{"compound": "RbZn2(BO3)Br2", "space_group": "R32", "method": "r2SCAN", "remark": "signs depend on the cell's orientation", "piezoelectric stress coefficient e11 [C m⁻²]": 0.12, "piezoelectric stress coefficient e14 [C m⁻²]": -0.01}